{"formula": "tetragonal Ba5AuBi2O", "sg": "P4/mmm", "xc": "r²SCAN+rVV10", "N(EF) [per eV per atom]": 0.31}
{"formula": "tetragonal TmTi2Ga4", "sg": "I4/mmm", "xc": "r²SCAN", "N(EF) [per eV per atom]": 0.50}
{"formula": "monoclinic Cu2VBr6", "sg": "C2/c", "xc": "r²SCAN+U+rVV10", "N(EF) [per eV per atom]": 0.15}
{"formula": "orthorhombic SrMgPtZn2", "sg": "Imm2", "xc": "r²SCAN", "N(EF) [per eV per atom]": 0.41}
{"formula": "monoclinic Ca4RhGe", "sg": "C2/c", "xc": "r²SCAN", "N(EF) [per eV per atom]": 0.48}
{"formula": "orthorhombic Mg2In5Ga", "sg": "Cmcm", "xc": "r²SCAN", "N(EF) [per eV per atom]": 0.41}
{"formula": "monoclinic Sc3Pd2Ag4", "sg": "C2/c", "xc": "r²SCAN", "N(EF) [per eV per atom]": 0.51}
{"formula": "monoclinic Mg2Ir2Zn3", "sg": "C2/m", "xc": "r²SCAN", "N(EF) [per eV per atom]": 0.26}
{"formula": "monoclinic RbNbNiS3", "sg": "P21/m", "xc": "r²SCAN", "N(EF) [per eV per atom]": 0.079}
{"formula": "hexagonal Sr2Cu6P3", "sg": "P-62m", "xc": "r²SCAN", "N(EF) [per eV per atom]": 0.19}
{"formula": "Zr4AuAlN2", "sg": "P-6m2", "xc": "r²SCAN", "N(EF) [per eV per atom]": 0.41}
{"formula": "V3Ni4Pt", "sg": "I4/mmm", "xc": "r²SCAN", "N(EF) [per eV per atom]": 0.91}
{"formula": "rhombohedral Pt3Se2", "sg": "R32", "xc": "r²SCAN", "N(EF) [per eV per atom]": 0.42}
{"formula": "monoclinic Ba2CaF8", "sg": "C2/m", "xc": "r²SCAN", "N(EF) [per eV per atom]": 0.12}
{"formula": "orthorhombic SnSiP3", "sg": "Pnma", "xc": "r²SCAN", "N(EF) [per eV per atom]": 0.25}
{"formula": "orthorhombic Hf2PdPt", "sg": "Pmn21", "xc": "r²SCAN", "N(EF) [per eV per atom]": 0.60}
{"formula": "cubic Y2AgAu", "sg": "Fm-3m", "xc": "r²SCAN", "N(EF) [per eV per atom]": 0.55}
{"formula": "monoclinic Sc6Se2S3", "sg": "C2/m", "xc": "r²SCAN", "N(EF) [per eV per atom]": 0.47}
{"formula": "hexagonal MnFeGe", "sg": "P-62m", "xc": "r²SCAN", "N(EF) [per eV per atom]": 0.61}
{"formula": "monoclinic MgNi2O4", "sg": "Cm", "xc": "r²SCAN+U", "N(EF) [per eV per atom]": 0.10}
{"formula": "WFe4Ni", "sg": "F-43m", "xc": "r²SCAN", "N(EF) [per eV per atom]": 0.87}
{"formula": "TiPtZn", "sg": "P-62m", "xc": "r²SCAN", "N(EF) [per eV per atom]": 0.53}
{"formula": "hexagonal La5ZnPb3", "sg": "P63/mcm", "xc": "r²SCAN", "N(EF) [per eV per atom]": 0.77}
{"formula": "CuInSn2Se5", "sg": "Cmc21", "xc": "r²SCAN+rVV10", "N(EF) [per eV per atom]": 0.38}
{"formula": "cubic ScFe4In", "sg": "F-43m", "xc": "r²SCAN", "N(EF) [per eV per atom]": 0.84}
{"formula": "rhombohedral ZrPd12Cu6", "sg": "R-3", "xc": "r²SCAN", "N(EF) [per eV per atom]": 0.41}
{"formula": "tetragonal LaScRuSi2", "sg": "I-4m2", "xc": "r²SCAN", "N(EF) [per eV per atom]": 0.53}
{"formula": "tetragonal Ta2Ru3Ga", "sg": "P4/mmm", "xc": "r²SCAN", "N(EF) [per eV per atom]": 0.60}
{"formula": "hexagonal ScNi2Al", "sg": "P63/mmc", "xc": "r²SCAN", "N(EF) [per eV per atom]": 0.77}
{"formula": "tetragonal Sr2Pd3Al4Ge", "sg": "P-4m2", "xc": "r²SCAN", "N(EF) [per eV per atom]": 0.51}
{"formula": "hexagonal Sr2RhGa3", "sg": "P63/mmc", "xc": "r²SCAN", "N(EF) [per eV per atom]": 0.45}
{"formula": "tetragonal YPd15Sb4", "sg": "P4/mmm", "xc": "r²SCAN", "N(EF) [per eV per atom]": 0.51}